CdZnSi2SbP3 (space group P1), at 4 GPa
functional: HSE06 hybrid DFT
d_max from Si to its first coordination shell: 2.503 Å
relative volume change: -4.634 %